According to isotropic Eliashberg theory in r2SCAN, CaMgAl4 in F-43m has a superconducting temperature by isotropic Eliashberg theory of 1.9 K.